{"compound": "Cu26Na3", "space_group": "Cmcm", "method": "r2SCAN+rVV10", "elongation of the equilibrium morphology": 1, "relative area of the most exposed facet family in the Wulff construction [%]": 73, "average surface energy of the equilibrium crystal shape [J/m2]": 0.63}
{"compound": "Cd5H2F12", "space_group": "C2/m", "system": "(001) surface", "method": "band alignment in G0W0 (on r2SCAN's bands)", "G₀W₀ ionisation potential (IP) [eV]": 11.80, "electron affinity from one-shot GW [eV]": 4.98}
{"compound": "Al3IrOs", "space_group": "Cmcm", "method": "revTPSS", "volume per atom [Å³ per atom]": 13.6}
{"compound": "Cu6NiCo8", "space_group": "P3m1", "method": "r2SCAN meta-GGA", "mass density [g/cc]": 9.14, "formation energy with respect to competing phases [meV/atom]": 23, "E_coh [eV atom⁻¹]": 4.37, "density of states at the Fermi energy [per eV per atom]": 0.61}